{"compound": "germanium ditelluride", "space_group": "I-42d", "system": "(110) surface, 8.3 Å slab", "method": "DFT (LDA)", "remark": "doubtful: it includes the strain energy of another functional's geometry", "surface energy per unit area [J m-2]": 0.35}
{"compound": "potassium silver antimonide (K3Ag3Sb2)", "space_group": "R-3m", "method": "hybrid DFT (HSE06)", "atomic volume [A^3/atom]": 32.1}
{"compound": "BaLa2Co intermetallic", "space_group": "P-3m1", "system": "(11-20) surface, 4.1 Å slab", "method": "hybrid DFT (HSE06)", "DOS within ~0.2 eV of E_F [states/eV per atom]": 1.120}
{"compound": "iron aluminum silicide (Fe5Al4Si)", "space_group": "P4/mmm", "method": "DFT (r2SCAN)", "remark": "doubtful: it relaxed to a cell whose proportions differ from the given one's by over 8%", "elastic modulus C13 [GPa]": 53.56, "elastic modulus C33 [GPa]": 134.0, "elastic modulus C44 [GPa]": 138.0, "largest local magnetic moment (spin contribution) [Bohr magnetons]": 2.476, "VRH Poisson's ratio": 0.136, "polycrystalline longitudinal sound velocity [km/s]": 6.313}
{"compound": "Li2CaBr4", "space_group": "C2/m", "system": "(110) surface, 8.1 Å film", "method": "rMGGAC", "electron affinity χ [eV]": 1.66}
{"compound": "hafnium arsenide (Hf2As)", "space_group": "P31m", "system": "As-site Pb (Pb_As) (site 1 of 2), 1 in every 9 substituted", "method": "hybrid DFT (HSE06)", "energy of substitution [eV]": 2.94}
{"compound": "W2NCl8", "space_group": "P-1", "system": "N-site C (C_N), 1 in every 4 substituted", "method": "DFT (r2SCAN)", "remark": "doubtful: it includes the strain energy of another functional's geometry", "energy of substitution [eV]": 2.06}
{"compound": "barium strontium aluminum oxide (BaSrAl4O8)", "space_group": "P1", "method": "GAM", "remark": "doubtful", "hole effective mass m_h* harmonically averaged over directions [m0]": 2.532}
{"compound": "ZrPt2S2Se4", "space_group": "Cm", "system": "free-standing 2D crystal, 1 layer thick", "method": "r²SCAN+rVV10", "remark": "doubtful", "IP [eV]": 5.91}
{"compound": "BaSrPt2Sn6", "space_group": "Amm2", "method": "MS-PBEl", "DOS within ~0.4 eV of E_F [states/eV per atom]": 0.355}
{"compound": "ScPtAgZn", "space_group": "F-43m", "system": "(110) surface, 6.8 Å film", "method": "MACE-MPA-0 (machine-learned potential)", "surface energy per unit area [J m-2]": 0.97}
{"compound": "manganese indium tantalum oxide (Mn2InTaO6)", "space_group": "R3", "system": "O-site N (N_O) (site 1 of 2), 1 in every 24 substituted", "method": "hybrid DFT (HSE06)", "theoretical largest eigenvalue gap in the neighborhood of the Fermi level [eV]": 2.566, "theoretical HOMO-LUMO energy gap ΔE_HL [eV]": 2.566, "total magnetization of the cell [Bohr magnetons]": 1, "largest local magnetic moment (spin contribution) [Bohr magnetons]": 4.369}